Calculated properties

magnesium platinum germanide Mg₂PtGe (P2₁/m, monoclinic) by DFT (r2SCAN) (remark: metallic, and in good metals electrons carry most of the heat) -> B/G 2.38, P-wave velocity VP 4.12 km s⁻¹, vt 2.14 km s⁻¹, average elastic wave velocity vm 2.39 km s⁻¹, T_Debye 272 K, theoretical minimum κL 0.68 W m⁻¹ K⁻¹
Ni₂VO₃(PO₄) (Cm, monoclinic) by r2SCAN+U -> net magnetic moment μ 0.0 μB per atom